First-principles data

W5Nb2 (R-3m) by LDA -> near-Fermi-level density of states (DOS, window half-width ≈ 0.2 eV) 0.422 states/eV per atom